Calculated properties

compound	case	theory	remark	result
Ta(NH₂)Br₃* + H* → Ta(NH₂)Br₂* + HBr* on the N-terminated ε-TaN(101̄1) surface	-	harmonic transition-state theory on optB88-vdW//rev-vdW-DF2	the same calculation in rev-vdW-DF2 missed its lab check on barriers; the surface itself rearranges; only an estimate, as no saddle converged	log10 of the forward rate constant in s⁻¹ at 200 °C, per site at unit coverages -50.0; log10 of the forward rate constant in s⁻¹ at 300 °C, per site at unit coverages -38.9; log10 of the forward rate constant in s⁻¹ at 400 °C, per site at unit coverages -31.0; log10 of the reverse reaction rate per site in s⁻¹ at unit coverages and 300 °C -21.3
reaction Rh(Me-amd)* → Rh(CH3NC(CH3)NCH2)* + H* on Al/Rh-terminated RhAl(110)	Me-amd: N,N'-dimethylacetamidinate	harmonic transition-state theory on RPBE//rev-vdW-DF2	the barrier may be too low, as DFT didn't follow the whole path	log10 kf(200 °C) in s⁻¹ 10.9; log10 kf(300 °C) in s⁻¹ 11.4; log10 kf(400 °C) in s⁻¹ 11.8; log10 of the reverse reaction rate per site in s⁻¹ at unit coverages and 300 °C 8.9
the reaction MoO2Br2* + Si* → MoO2Br* + SiBr* on Mo(110)	-	harmonic transition-state theory on RPBE//rev-vdW-DF2	a lower path, on which other bonds change too, may exist	log10 of the forward rate constant in s⁻¹ at 200 °C, per site at unit coverages 3.2; log10 of the forward rate constant in s⁻¹ at 300 °C, per site at unit coverages 4.8; log10 of the forward rate constant in s⁻¹ at 400 °C, per site at unit coverages 6.0; log10 of the reverse reaction rate per site in s⁻¹ at unit coverages and 300 °C 7.5
AlH₂Cl* → AlHCl* + H* on the Al-terminated Al₃Ta(110) surface	-	harmonic transition-state theory on optB88-vdW//rev-vdW-DF2	the same calculation in rev-vdW-DF2 missed its lab check on barriers	log10 kf(200 °C) in s⁻¹ 6.1; log10 kf(300 °C) in s⁻¹ 7.5; log10 kf(400 °C) in s⁻¹ 8.4; log10 of the reactive sticking probability at 300 °C 0.0